compound; system; theory; remark; reaction energy for substituting Br for Si, consuming HBr(g) and yielding ½ H2(g) and Si(s) [eV]
Br in place of one Si atom in the top plane of the Si-terminated MnP-type RhSi(011) surface; shortest axis b, longest axis c; r²SCAN+rVV10 on rescaled rev-vdW-DF2 geometries; the same calculation in rev-vdW-DF2 missed its lab check on pure metals; 0.30